DFT results

1. CdZnGeO₄ (Cm), neutral germanium monovacancy (V_Ge) (6-fold site), 28-site supercell: r2SCAN total magnetic moment per cell 4 μB
2. scheelite-type LuVO4 (I41/a), Sr substituting for Lu, 1 in 4: WC total magnetic moment per cell 0.996 μB, max. atomic spin moment m_s 0.149 μB